Relaxed structures from a DFT study of Al on Si's site next to interstitial Na in SiO2 (P3221)

They can include metastable forms and reference structures, such as a clean host or a free molecule. Learned potentials proposed many of the starting structures, and made any amorphous part.

A periodic cell (AlNaO96Si47, charge +1, net moment 1 μB), relaxed in HSE06:
145
Lattice="-12.4556 4.3147 0 -2.4911 -12.9442 0 7.4733 4.3147 10.9336" pbc="T T T"
Si -6.146 -10.673 0.027
Al -13.776 -6.243 0.006
Si -6.171 -2.063 0.008
Si -1.214 -2.067 0.024
Si -8.596 2.247 0.026
Si -8.563 -6.456 0.071
Si -3.759 -6.328 0.055
O -2.244 -6.148 0.577
O -12.09 -6.016 0.597
O -4.728 -10.36 0.714
O -9.76 -1.848 0.7
O -4.747 -1.837 0.718
O -12.221 2.524 0.666
O -7.187 2.484 0.754
O -7.193 -6.239 0.86
O -12.255 -2.657 1.015
O -9.696 -6.994 1.096
O -7.252 -2.542 1.106
O -9.71 1.863 1.118
O -2.256 -2.489 1.181
O -4.695 1.802 1.166
O -2.294 -11.097 1.272
O -4.678 -6.734 1.313
Si -1.212 -6.621 1.727
Si -11.094 -6.648 1.785
Si -8.664 -2.266 1.819
Si -11.161 2.055 1.781
Si -3.734 -10.845 1.897
Si -3.7 -2.27 1.862
Si -6.115 2.048 1.874
Si -6.119 -6.586 2.011
O -11.758 -7.96 2.398
O -1.76 -7.953 2.448
O -11.583 0.639 2.425
O -9.147 -3.622 2.544
O -1.835 0.75 2.548
O -4.194 -3.634 2.566
O -6.586 0.686 2.594
O -6.522 -7.963 2.741
O -1.024 -5.448 2.815
O -10.985 -5.472 2.867
O -8.494 -1.1 2.922
O 1.332 -1.118 2.923
O -3.65 -9.707 3.046
O -3.61 -1.13 3
O -5.991 3.227 2.969
O -6.081 -5.385 3.092
Si -0.078 -4.359 3.533
Si -2.643 -8.602 3.64
Si -10.09 -4.345 3.626
Si -10.186 4.33 3.565
Si -5.087 -4.29 3.736
Si -7.573 -0.003 3.663
Si -2.668 -0.015 3.68
Si -7.557 -8.666 3.76
O -0.978 -3.215 4.217
O -11.101 -3.294 4.301
O -8.543 1.106 4.317
O 1.389 1.15 4.277
O -8.503 -7.544 4.422
O -3.534 -7.482 4.371
O -5.959 -3.167 4.5
O -3.62 0.997 4.501
O -1.634 -9.264 4.716
O 0.819 -5.068 4.67
O -1.631 -0.702 4.709
O -9.219 3.652 4.655
O -9.176 -5.038 4.752
O -4.119 -4.969 4.826
O -6.669 -0.672 4.832
O -4.242 3.528 4.929
Si 1.28 -6.425 5.399
Si -1.128 -2.086 5.35
Si -8.705 2.314 5.37
Si 1.296 2.296 5.41
Si -8.664 -6.366 5.51
Si -3.668 -6.353 5.51
Si -6.16 -2.002 5.583
Si -3.773 2.15 5.608
O -9.716 -1.891 6.046
O -7.265 2.687 6.005
O 0.248 -1.823 6.138
O 2.718 2.491 6.138
O -7.258 -6.051 6.234
O -2.248 -6.113 6.219
O -2.243 -2.613 6.392
O -4.775 -1.687 6.402
O -2.39 2.381 6.384
O 0.199 1.849 6.5
O -4.763 -6.819 6.602
O 0.25 -6.836 6.566
O 2.752 -2.457 6.55
O -7.246 6.127 6.622
O -7.233 -2.419 6.714
O -4.908 1.676 6.693
Si -6.359 2.2 7.222
Si -1.156 -6.572 7.305
Si -6.169 -6.524 7.327
Si -3.542 -2.335 7.258
Si -8.738 -2.236 7.276
Si 1.322 -2.247 7.265
Si -1.145 2.042 7.345
Si 3.766 2.069 7.29
O -4.009 -3.704 7.939
O -7.038 0.912 7.932
O -1.624 -7.928 8.033
O 3.286 -7.913 8.012
O 0.884 -3.628 7.968
O 3.301 0.706 8.014
O -1.422 0.651 8.122
O -4.173 5.078 8.063
O 3.673 -5.331 8.339
O -6.131 3.338 8.319
O -5.98 -5.357 8.437
O -1.004 -5.402 8.402
O -3.227 -1.219 8.411
O 1.425 -1.09 8.386
Na -5.128 -0.12 8.397
O -1.003 3.219 8.428
O 3.87 3.252 8.383
Si 2.343 -8.63 9.113
Si -4.938 -4.331 9.101
Si -0.046 -4.313 9.094
Si 4.558 -4.209 9.073
Si 2.341 0.019 9.114
Si -5.129 4.321 9.112
Si -0.071 4.321 9.142
Si -2.359 -0.077 9.188
O -0.961 -3.177 9.786
O -5.734 -3.127 9.831
O -3.47 0.962 9.778
O 1.391 1.13 9.786
O 1.441 -7.527 9.855
O 3.627 -3.19 9.88
O -6.064 5.349 9.908
O -1.032 5.398 9.851
O -6.766 -0.564 9.998
O -4.196 3.469 10.117
O -4.007 -5.016 10.206
O 0.84 -5.002 10.242
O 5.775 3.576 10.194
O 3.228 -0.651 10.286
O 0.848 3.642 10.274
O -1.541 -0.713 10.401
Si -3.677 2.159 10.886

A periodic cell (AlNaO96Si47), relaxed in HSE06:
145
Lattice="-12.4556 4.3147 0 -2.4911 -12.9442 0 7.4733 4.3147 10.9336" pbc="T T T"
Si -3.657 -6.374 0.047
Si -6.103 -2.064 0.043
Si -8.684 2.197 0.006
Na -12.298 -4.231 0.497
O -4.799 -10.434 0.706
O -12.31 -6.425 0.679
O -7.257 -6.153 0.71
O -4.654 -1.748 0.68
O -9.452 -1.568 0.705
O -12.208 2.542 0.676
O -7.276 2.504 0.724
O -2.285 -6.027 0.801
O -2.371 -11.355 1.033
O -9.748 -6.877 1.086
O -4.763 -6.817 1.128
O -2.203 -2.523 1.141
O -9.745 1.738 1.126
O -4.786 1.754 1.079
O -7.081 -2.529 1.236
O -12.189 -2.182 1.183
Si -3.722 -10.91 1.8
Si -11.156 -6.669 1.811
Si -6.183 -6.566 1.837
Si -3.636 -2.251 1.826
Si -8.555 -2.204 1.835
Si -6.19 2.033 1.818
Si -11.166 2.057 1.809
Si -1.154 -6.399 1.886
O -9.177 -3.589 2.423
O -1.507 -7.893 2.467
O -4.169 -3.617 2.491
O -6.66 0.68 2.548
O -6.639 -7.927 2.566
O 0.753 -3.58 2.551
O -1.741 0.759 2.62
O -11.522 -7.951 2.682
O -11.129 -5.293 2.678
O -3.409 -9.685 2.79
O -6.062 -5.385 2.929
O 1.472 -1.081 2.904
O -6.023 3.2 2.915
O -3.518 -1.129 2.982
O -1.157 -5.336 3.092
O -8.418 -1.198 3.101
Si -2.492 -8.602 3.547
Si -10.147 -4.272 3.502
Si -7.593 -8.649 3.646
Si -5.097 -4.294 3.623
Si -0.137 -4.254 3.713
Si -7.529 -0.017 3.715
Si -2.649 0.007 3.716
Si -10.062 4.278 3.704
O -3.44 -7.491 4.214
O -8.564 -7.572 4.341
O -11.048 -3.179 4.271
O -5.997 -3.181 4.359
O -1.047 -3.148 4.436
O -8.491 1.072 4.412
O -3.634 1.06 4.429
O 1.447 1.083 4.362
O -9.292 -5.078 4.596
O -1.622 -9.329 4.694
O -4.148 -5.008 4.717
O 0.839 -4.971 4.78
O -6.541 -0.636 4.833
O -1.682 -0.64 4.834
O -9.182 3.562 4.842
O -4.182 3.597 4.767
Si -8.715 -6.354 5.384
Si -3.689 -6.402 5.377
Si 1.285 -6.375 5.435
Si -6.127 -2.044 5.494
Si -1.17 -1.99 5.543
Si -8.654 2.21 5.538
Si -3.713 2.253 5.515
Si 1.31 2.264 5.454
O -7.281 -5.961 6.011
O -2.34 -6.159 6.218
O -9.76 -1.846 6.186
O -4.716 -1.828 6.234
O 0.276 -1.731 6.2
O -2.263 2.513 6.167
O 2.724 2.531 6.173
O -4.853 -6.953 6.348
O -7.247 2.489 6.262
O 0.182 -6.858 6.509
O 2.733 -2.581 6.647
O -7.241 -2.506 6.57
O 0.226 1.822 6.557
O -7.241 6.148 6.555
O -2.205 -2.46 6.685
O -4.745 1.838 6.677
Si -6.238 -6.583 7.082
Si -1.214 -6.613 7.278
Si -8.662 -2.272 7.285
Si 1.308 -2.257 7.322
Si -1.193 2.053 7.282
Si 3.8 2.069 7.286
Si -3.648 -2.244 7.364
Si -6.17 2.07 7.389
O -4.41 5.048 7.711
O -1.645 -7.982 8.005
O -9.114 -3.635 8.012
O 0.784 -3.62 7.995
O -1.668 0.682 7.983
O 3.312 0.702 7.987
O -4.101 -3.629 8.05
O -6.604 0.68 8.097
O -5.947 -5.508 8.244
O -1.056 -5.449 8.385
O 3.936 -5.423 8.406
O 1.452 -1.107 8.439
O -1.047 3.192 8.409
O 3.941 3.216 8.409
O -3.566 -1.081 8.478
O -6.081 3.22 8.507
Si -5.086 -4.422 9.042
Si -5.131 4.432 9.028
Si 2.369 -8.615 9.118
Si -0.149 -4.329 9.099
Si -2.601 0.047 9.14
Si 2.409 -0.007 9.121
Si -0.094 4.271 9.126
Si -7.562 -0.058 9.156
O -6.147 -3.392 9.702
O -6.092 5.547 9.716
O 1.412 -7.488 9.757
O -1.097 -3.231 9.795
O -1.027 5.386 9.811
O -3.504 1.116 9.901
O 1.491 1.076 9.874
O 4.016 -3.295 9.957
O -4.039 3.956 10.061
O -4.221 -5.081 10.226
O 0.779 -4.997 10.237
O -6.617 -0.855 10.237
O -1.66 -0.704 10.23
O 3.367 -0.739 10.186
O 0.841 3.582 10.241
O 5.754 3.692 10.3
Si 1.26 -6.376 10.912
Si -6.27 -2.317 10.869
Si -1.194 -2.077 10.914
Si 6.282 2.296 10.92
Al -3.514 2.572 10.905

A periodic cell (AlNaO96Si47, charge +1, net moment 1 μB), relaxed in DD-r2SCAN (41.7% exact exchange):
145
Lattice="-12.2604 4.2471 0 -2.4521 -12.7414 0 7.3562 4.2471 10.7833" pbc="T T T"
Si -6.045 -10.486 0.005
Si -8.436 -6.328 0.047
Si -3.708 -6.186 0.031
O -2.195 -6.028 0.524
O -11.889 -5.834 0.638
O -9.578 -1.841 0.632
O -4.647 -1.787 0.648
O -11.995 2.478 0.608
O -4.61 -10.219 0.65
O -7.049 2.482 0.66
O -7.063 -6.14 0.806
O -12.043 -2.624 1.01
O -9.554 -6.855 1.082
O -7.103 -2.512 1.104
O -9.518 1.83 1.13
O -2.196 -2.453 1.157
O -4.598 1.787 1.159
O -2.207 -10.946 1.259
O -4.582 -6.637 1.292
Si -1.201 -6.531 1.679
Si -10.98 1.997 1.742
Si -3.655 -10.713 1.847
Si -10.901 -6.555 1.837
Si -8.527 -2.262 1.773
Si -3.643 -2.25 1.804
Si -6.038 2.013 1.806
Si -6.022 -6.51 1.964
O -11.424 0.586 2.348
O -11.611 -7.86 2.351
O -1.763 -7.867 2.351
O -9.028 -3.618 2.461
O -4.163 -3.61 2.468
O -6.546 0.654 2.475
O -1.809 0.684 2.46
O -6.451 -7.887 2.647
O -1.045 -5.396 2.795
O -10.845 -5.413 2.922
O -8.4 -1.128 2.896
O 1.274 -1.138 2.898
O -5.959 3.154 2.929
O -3.608 -9.601 3.007
O -3.582 -1.146 2.964
O -6.008 -5.345 3.061
Si -0.122 -4.28 3.47
Si -10.08 4.256 3.523
Si -2.631 -8.468 3.561
Si -9.947 -4.251 3.599
Si -7.493 -0.002 3.583
Si -2.664 -0.009 3.608
Si -7.494 -8.523 3.683
Si -5.037 -4.224 3.659
O -1.007 -3.102 4.084
O -3.511 -7.326 4.242
O -10.935 -3.164 4.207
O -8.452 1.113 4.215
O 1.313 1.16 4.192
O -8.423 -7.36 4.272
O -5.907 -3.089 4.376
O -3.608 1.046 4.354
O -9.118 3.625 4.624
O -1.629 -9.075 4.656
O -9.042 -4.886 4.745
O 0.746 -4.923 4.651
O -1.667 -0.646 4.689
O -4.075 -4.852 4.769
O -6.571 -0.617 4.751
O -4.245 3.522 4.884
Si 1.261 -6.27 5.332
Si -1.113 -2.027 5.258
Si -8.575 2.287 5.29
Si 1.281 2.293 5.327
Si -8.516 -6.241 5.416
Si -3.596 -6.235 5.407
Si -6.059 -1.947 5.474
Si -3.726 2.146 5.502
O -9.538 -1.8 5.938
O -7.124 2.635 5.878
O 0.284 -1.782 5.987
O 2.724 2.458 5.99
O -7.086 -5.987 6.075
O -2.161 -6.019 6.062
O -2.321 2.365 6.214
O -2.155 -2.599 6.331
O -4.661 -1.676 6.258
O -4.632 -6.734 6.52
O 0.29 -6.731 6.514
O 2.737 -2.423 6.492
O 0.241 1.857 6.456
O -7.088 6.022 6.546
O -7.1 -2.355 6.62
O -4.804 1.639 6.608
Si -3.482 -2.357 7.142
Si -6.261 2.132 7.105
Si -6.053 -6.473 7.201
Si -1.138 -6.496 7.191
Si -8.599 -2.204 7.167
Si 1.293 -2.224 7.15
Si -1.139 2.008 7.225
Si 3.718 2.012 7.166
O 3.197 -7.824 7.83
O -3.981 -3.726 7.763
O 0.816 -3.6 7.808
O 3.216 0.652 7.839
O -6.955 0.838 7.758
O -1.647 -7.853 7.861
O -1.453 0.603 7.932
O -4.132 4.917 7.867
Na -5.102 -0.223 8.239
O -6.084 3.229 8.233
O -5.925 -5.351 8.334
O -1.029 -5.366 8.318
O 3.596 -5.296 8.28
O -3.204 -1.272 8.323
O 1.354 -1.099 8.29
O -1.056 3.139 8.347
O 3.785 3.155 8.284
Si -4.953 -4.238 8.944
Si 4.454 -4.127 8.944
Si 2.276 -8.49 8.963
Si -0.088 -4.25 8.958
Si -2.361 -0.087 9.027
Si 2.26 0.035 8.965
Si -5.082 4.244 8.958
Si -0.133 4.271 8.999
O -5.737 -2.991 9.512
O -0.995 -3.106 9.617
O -3.462 0.957 9.588
O 1.332 1.181 9.579
O -1.065 5.399 9.637
O 1.379 -7.37 9.659
O 3.532 -3.063 9.673
O -5.991 5.32 9.692
O -6.693 -0.473 9.919
O -4.161 3.447 9.997
O -4.051 -4.851 10.115
O 0.811 -4.878 10.116
O 5.664 3.577 10.071
O 3.127 -0.576 10.169
O 0.767 3.643 10.163
O -1.536 -0.66 10.254
Al -6.246 -1.921 10.708
Si -3.625 2.129 10.709
Si 6.168 2.24 10.778
Si 1.273 2.256 10.767
Si -1.127 6.52 10.777

A periodic cell (AlNaO96Si47), relaxed in DD-r2SCAN (41.7% exact exchange):
145
Lattice="-12.2604 4.2471 0 -2.4521 -12.7414 0 7.3562 4.2471 10.7833" pbc="T T T"
Si -3.577 -6.246 0.049
Si -5.996 -2.006 0.042
Si -8.529 2.189 0.001
Na -12.066 -4.166 0.534
O -4.66 -10.269 0.643
O -12.053 -6.337 0.625
O -7.082 -6.045 0.647
O -4.54 -1.724 0.644
O -11.974 2.512 0.629
O -9.256 -1.541 0.655
O -7.106 2.465 0.673
O -2.19 -5.916 0.753
O -2.27 -11.186 1.058
O -9.526 -6.773 1.119
O -9.546 1.722 1.141
O -4.65 1.734 1.107
O -4.629 -6.713 1.156
O -6.93 -2.489 1.247
O -2.125 -2.479 1.159
O -11.942 -2.145 1.222
Si -3.642 -10.765 1.768
Si -10.953 -6.595 1.787
Si -6.067 -6.483 1.804
Si -8.409 -2.184 1.805
Si -3.566 -2.238 1.806
Si -10.98 2.008 1.779
Si -6.072 1.979 1.792
Si -1.115 -6.307 1.869
O -1.495 -7.798 2.401
O -9.052 -3.559 2.354
O -4.115 -3.604 2.425
O -6.564 -7.843 2.478
O 0.723 -3.563 2.475
O -6.571 0.625 2.472
O -1.742 0.7 2.533
O -11.352 -7.882 2.611
O -10.967 -5.249 2.678
O -3.373 -9.573 2.791
O -5.991 -5.338 2.92
O 1.418 -1.104 2.906
O -5.954 3.106 2.918
O -3.49 -1.153 2.984
O -1.159 -5.281 3.088
O -8.319 -1.202 3.078
Si -2.474 -8.463 3.497
Si -10.004 -4.199 3.459
Si -7.501 -8.509 3.59
Si -5.041 -4.228 3.573
Si -0.153 -4.178 3.662
Si -7.439 -0.012 3.657
Si -2.635 0.01 3.663
Si -9.93 4.211 3.657
O -3.412 -7.332 4.113
O -8.458 -7.407 4.234
O -10.894 -3.086 4.184
O -5.927 -3.091 4.259
O -1.048 -3.046 4.332
O -8.379 1.105 4.308
O -3.6 1.094 4.327
O 1.403 1.115 4.256
O -9.151 -4.944 4.579
O -1.618 -9.132 4.672
O -4.111 -4.892 4.695
O -4.132 3.596 4.734
O 0.812 -4.847 4.752
O -6.47 -0.589 4.796
O -1.675 -0.578 4.802
O -9.069 3.552 4.826
Si -3.613 -6.282 5.303
Si -8.562 -6.231 5.312
Si 1.288 -6.246 5.364
Si -6.015 -1.989 5.415
Si -3.638 2.251 5.436
Si 1.302 2.254 5.379
Si -1.134 -1.926 5.464
Si -8.504 2.201 5.465
O -7.116 -5.884 5.902
O -2.178 2.48 6.043
O 2.73 2.493 6.049
O -2.242 -6.058 6.086
O -9.548 -1.802 6.062
O -4.587 -1.788 6.098
O 0.323 -1.697 6.078
O -7.083 2.458 6.14
O -4.719 -6.856 6.307
O 0.24 -6.745 6.467
O -7.07 -2.472 6.52
O 0.27 1.787 6.504
O -7.081 6.052 6.497
O 2.741 -2.547 6.594
O -2.119 -2.415 6.624
O -4.619 1.818 6.619
Si -6.12 -6.515 6.992
Si -1.174 -6.53 7.179
Si -8.504 -2.256 7.187
Si 1.303 -2.244 7.219
Si -1.161 2 7.181
Si 3.754 2.014 7.185
Si -3.574 -2.228 7.253
Si -6.054 2.021 7.288
O -4.351 4.92 7.583
O 0.748 -3.604 7.842
O -1.669 0.636 7.84
O 3.24 0.651 7.841
O -1.638 -7.9 7.855
O -8.995 -3.618 7.861
O -4.056 -3.616 7.882
O -6.509 0.631 7.947
O -5.877 -5.472 8.177
O -1.066 -5.403 8.312
O 3.865 -5.38 8.332
O -1.051 3.102 8.331
O 3.853 3.128 8.329
O -3.535 -1.103 8.391
O 1.407 -1.131 8.361
O -6.005 3.139 8.427
Si -5.024 -4.355 8.911
Si -5.079 4.367 8.909
Si 2.307 -8.479 8.99
Si -0.171 -4.26 8.972
Si -7.451 -0.057 9.035
Si -2.592 0.049 9.013
Si 2.343 -0.004 8.996
Si -0.113 4.205 9.001
O -6.066 -3.301 9.526
O -6.027 5.502 9.548
O 1.365 -7.333 9.586
O -1.101 -3.138 9.623
O -1.032 5.343 9.635
O -3.488 1.133 9.733
O 1.438 1.105 9.697
O 3.944 -3.199 9.782
O -4.006 3.944 9.969
O -4.162 -4.953 10.115
O 0.751 -4.876 10.128
O -6.515 -0.806 10.136
O -1.667 -0.653 10.13
O 3.289 -0.678 10.092
O 0.817 3.577 10.139
O 5.645 3.676 10.188
Si -6.144 -2.267 10.717
Si 1.262 -6.251 10.759
Si -1.155 -2.019 10.763
Si 6.194 2.286 10.768
Al -3.448 2.557 10.758

A periodic cell (AlNaO96Si47, charge +1, net moment 1 μB), relaxed in r2SCAN:
145
Lattice="-12.2978 4.2601 0 -2.4596 -12.7802 0 7.3787 4.2601 10.8319" pbc="T T T"
Si -6.074 -10.512 0.001
Si -3.702 -6.203 0.033
Si -8.459 -6.331 0.057
O -2.167 -6.031 0.505
O -4.616 -10.239 0.638
O -11.917 -5.87 0.619
O -9.56 -1.816 0.61
O -4.625 -1.779 0.628
O -11.997 2.495 0.587
O -7.043 2.493 0.635
O -7.033 -6.152 0.757
O -12.035 -2.606 1.046
O -9.535 -6.85 1.149
O -7.085 -2.525 1.148
O -2.212 -11.027 1.237
O -2.169 -2.47 1.19
O -9.518 1.808 1.16
O -4.592 1.768 1.186
O -4.553 -6.671 1.324
Si -1.187 -6.547 1.687
Si -3.672 -10.769 1.844
Si -10.987 -6.54 1.773
Si -8.543 -2.277 1.787
Si -3.643 -2.268 1.814
Si -11.002 1.997 1.754
Si -6.056 2.003 1.815
Si -6.028 -6.541 1.958
O -11.624 -7.903 2.336
O -1.756 -7.909 2.338
O -11.465 0.569 2.346
O -9.067 -3.657 2.441
O -4.175 -3.65 2.458
O -6.579 0.623 2.463
O -1.825 0.654 2.453
O -6.475 -7.94 2.622
O -1.078 -5.42 2.841
O -8.454 -1.152 2.945
O 1.273 -1.146 2.925
O -3.595 -9.659 3.023
O -10.902 -5.463 2.975
O -3.619 -1.171 3.003
O -5.999 3.138 2.963
O -6.049 -5.378 3.083
Si -0.137 -4.284 3.494
Si -10.098 4.287 3.521
Si -2.626 -8.489 3.571
Si -10.001 -4.268 3.604
Si -7.534 0 3.606
Si -2.695 -0.01 3.632
Si -7.53 -8.545 3.689
Si -5.067 -4.239 3.669
O -1.036 -3.084 4.085
O -3.545 -7.341 4.229
O -10.988 -3.147 4.198
O -8.502 1.14 4.216
O 1.302 1.194 4.171
O -8.466 -7.365 4.266
O -3.654 1.074 4.346
O -5.949 -3.082 4.37
O -1.627 -9.066 4.704
O 0.739 -4.902 4.704
O -1.697 -0.619 4.75
O -9.155 3.675 4.675
O -9.081 -4.869 4.784
O -4.1 -4.849 4.81
O -6.598 -0.588 4.798
O -4.254 3.571 4.918
Si -1.121 -2.022 5.292
Si -8.607 2.313 5.318
Si 1.301 2.309 5.343
Si -3.607 -6.255 5.422
Si 1.27 -6.276 5.355
Si -8.544 -6.248 5.431
Si -6.077 -1.945 5.498
Si -3.737 2.173 5.522
O -9.544 -1.794 5.949
O -7.134 2.664 5.895
O 0.298 -1.766 6.004
O 2.765 2.475 5.998
O -7.086 -5.984 6.07
O -2.151 -6.038 6.066
O -2.301 2.384 6.207
O -4.655 -1.667 6.269
O -2.142 -2.635 6.387
O 2.757 -2.438 6.542
O 0.275 1.849 6.497
O -4.63 -6.785 6.558
O 0.314 -6.761 6.562
O -7.081 6.028 6.596
O -7.101 -2.379 6.671
O -4.804 1.654 6.656
Si -6.29 2.13 7.141
Si -6.08 -6.521 7.213
Si -1.138 -6.528 7.223
Si -3.491 -2.368 7.184
Si -8.622 -2.223 7.202
Si 1.293 -2.237 7.189
Si -1.132 1.999 7.248
Si 3.739 2.002 7.2
O 3.204 -7.883 7.842
O -4.018 -3.75 7.798
O 0.799 -3.633 7.829
O -6.992 0.807 7.761
O -1.652 -7.909 7.876
O -1.457 0.57 7.932
O 3.222 0.621 7.855
O -4.174 4.89 7.852
O 3.583 -5.337 8.344
Na -5.104 -0.193 8.293
O -6.14 3.208 8.315
O -5.965 -5.411 8.387
O -1.067 -5.398 8.375
O -3.224 -1.291 8.389
O 1.333 -1.118 8.357
O -1.076 3.125 8.401
O 3.78 3.138 8.351
Si 2.274 -8.519 9.005
Si -4.991 -4.276 8.988
Si -0.119 -4.259 9.003
Si 4.468 -4.157 8.991
Si 2.259 0.031 9.012
Si -5.117 4.255 8.997
Si -0.142 4.275 9.039
Si -2.364 -0.084 9.074
O -5.84 -3.033 9.54
O -3.469 0.992 9.611
O 1.322 1.198 9.612
O 1.358 -7.376 9.676
O -1.041 -3.1 9.65
O 3.533 -3.071 9.71
O -6.03 5.365 9.707
O -1.09 5.424 9.656
O -6.695 -0.467 9.973
O -4.163 3.501 10.06
O -4.078 -4.855 10.18
O 0.79 -4.869 10.187
O 3.142 -0.559 10.235
O 5.68 3.625 10.15
O 0.766 3.676 10.233
O -1.518 -0.624 10.316
Al -6.151 -1.886 10.803
Si -3.612 2.163 10.758
Si 1.289 2.271 10.823
Si 6.198 2.261 10.831
Si -1.125 6.536 10.829

A periodic cell (AlNaO96Si47), relaxed in r2SCAN:
145
Lattice="-12.2978 4.2601 0 -2.4596 -12.7802 0 7.3787 4.2601 10.8319" pbc="T T T"
Si -3.582 -6.251 0.047
Si -6.013 -2.002 0.04
O -4.64 -10.291 0.62
O -12.054 -6.367 0.602
O -7.069 -6.047 0.62
Na -12.074 -4.185 0.556
O -4.532 -1.727 0.626
O -9.263 -1.535 0.638
O -11.988 2.533 0.61
O -2.167 -5.916 0.726
O -7.096 2.481 0.651
O -2.242 -11.23 1.097
O -4.631 1.731 1.139
O -9.516 -6.808 1.152
O -4.613 -6.744 1.186
O -2.107 -2.495 1.185
O -9.549 1.724 1.167
O -6.931 -2.504 1.271
O -11.952 -2.154 1.256
Si -3.646 -10.811 1.779
Si -10.97 -6.636 1.798
Si -6.078 -6.511 1.809
Si -3.574 -2.258 1.815
Si -8.433 -2.195 1.812
Si -11.009 2.007 1.786
Si -6.082 1.974 1.801
Si -1.115 -6.33 1.877
O -9.083 -3.592 2.344
O -1.513 -7.84 2.393
O -4.128 -3.647 2.418
O -6.591 -7.895 2.459
O 0.723 -3.601 2.461
O -6.594 0.596 2.46
O -1.754 0.666 2.515
O -11.378 -7.948 2.605
O -11.014 -5.286 2.713
O -3.415 -9.621 2.838
O 1.395 -1.124 2.944
O -6.032 -5.372 2.955
O -3.528 -1.177 3.02
O -5.996 3.096 2.958
O -1.188 -5.309 3.119
O -8.372 -1.218 3.11
Si -2.501 -8.484 3.517
Si -10.04 -4.212 3.48
Si -7.535 -8.534 3.604
Si -5.07 -4.241 3.591
Si -0.165 -4.19 3.675
Si -7.478 -0.009 3.672
Si -2.657 0.008 3.678
Si -9.973 4.224 3.676
O -3.452 -7.333 4.114
O -8.506 -7.411 4.229
O -10.95 -3.081 4.187
O 1.388 1.146 4.241
O -5.97 -3.08 4.252
O -1.073 -3.034 4.323
O -8.429 1.135 4.299
O -3.633 1.117 4.32
O -9.171 -4.924 4.631
O -1.632 -9.124 4.72
O -4.136 -4.879 4.748
O 0.809 -4.836 4.792
O -6.506 -0.563 4.84
O -1.686 -0.552 4.845
O -4.143 3.64 4.773
O -9.111 3.594 4.881
Si -3.618 -6.288 5.334
Si -8.578 -6.241 5.34
Si 1.3 -6.254 5.389
Si -6.03 -1.984 5.436
Si 1.312 2.274 5.399
Si -1.133 -1.923 5.486
Si -8.526 2.22 5.49
Si -3.641 2.27 5.457
O -7.108 -5.9 5.916
O -2.157 2.497 6.046
O 2.766 2.513 6.049
O -2.214 -6.058 6.087
O -9.545 -1.793 6.064
O -4.575 -1.777 6.096
O 0.347 -1.697 6.084
O -7.079 2.479 6.145
O -4.699 -6.888 6.374
O 0.274 -6.773 6.525
O -7.077 6.06 6.549
O 2.775 -2.569 6.646
O -7.063 -2.495 6.573
O 0.3 1.778 6.553
O -2.103 -2.439 6.67
O -4.605 1.817 6.668
Si -6.131 -6.552 7.033
Si -1.169 -6.558 7.212
Si -8.523 -2.274 7.218
Si -1.156 1.994 7.211
Si 3.769 2.011 7.216
Si 1.312 -2.266 7.251
Si -3.583 -2.246 7.279
Si -6.065 2.019 7.32
O -4.368 4.9 7.6
O -1.651 -7.952 7.862
O -9.032 -3.658 7.87
O -4.083 -3.656 7.884
O 0.747 -3.649 7.853
O -1.675 0.607 7.853
O 3.239 0.626 7.852
O -6.528 0.605 7.959
O -5.924 -5.516 8.252
O -1.093 -5.44 8.378
O 3.857 -5.415 8.391
O 1.387 -1.157 8.421
O -3.567 -1.126 8.445
O -1.074 3.091 8.391
O 3.836 3.121 8.387
O -6.042 3.131 8.488
Si 2.299 -8.505 9.028
Si -5.053 -4.371 8.952
Si -0.181 -4.276 9.015
Si -2.614 0.048 9.05
Si 2.332 -0.003 9.035
Si -0.124 4.219 9.04
Si -5.106 4.379 8.953
Si -7.481 -0.058 9.075
O 1.347 -7.339 9.609
O -6.11 -3.299 9.551
O -1.123 -3.13 9.644
O -6.071 5.534 9.571
O 1.409 1.127 9.714
O -1.058 5.376 9.654
O 3.935 -3.19 9.8
O -3.522 1.155 9.753
O -4.024 3.988 10.037
O -4.172 -4.938 10.179
O 0.752 -4.864 10.198
O -6.535 -0.788 10.204
O -1.683 -0.63 10.201
O 3.288 -0.647 10.16
O 0.822 3.621 10.203
O 5.657 3.713 10.251
Si 1.276 -6.26 10.809
Si -6.153 -2.27 10.769
Si -1.148 -2.015 10.811
Si 6.217 2.303 10.815
Al -3.456 2.577 10.807
Si -1.167 6.468 10.83
